At the DFT (PBEsol) level, In4AlP4Sb (Imm2) (+3% biaxial strain in the (001) plane, other dimensions held) (remark: doubtful) shows an extinction coefficient at 589 nm of 1.055. According to DFT (PBEsol), the potassium barium mercury antimonide KBaHgSb (P42/mmc, no. 131) (remark: doubtful) has an extinction coefficient at 589 nm of 3.326. According to GW (G0W0 from HSE06), the lead cadmium selenide Pb3CdSe4 (Amm2, no. 38) (remark: doubtful) has an extinction coefficient at 589 nm of 0.736. According to HSEsol, P4Se2S3 (C2/c, no. 15) (same cell size and shape as As4Se2S3) (remark: doubtful) has an extinction coefficient at 589 nm of 0.647. According to LAK, InAl2N2As (P3m1) has an extinction coefficient at 589 nm of 2.361, a refractive index at 193 nm of 1.459 and an extinction coefficient at 193 nm of 1.137. According to r2SCAN meta-GGA, the titanium cobalt silicide TiCoSi (Pnma, no. 62) (remark: doubtful: two programs disagree under PBEsol) has an extinction coefficient at 589 nm of 3.341. According to MS-B86bl, GaSb3S3Te3 (Pm, no. 6) (uniaxially strained by -1.5% along [010]) (remark: doubtful) has an extinction coefficient at 589 nm of 3.061. According to PBE0, HfZrSnS3Se3 (Cm, no. 8) (same cell size and shape as HfZrTiS3Se3) (remark: doubtful) has an extinction coefficient at 589 nm of 0.038.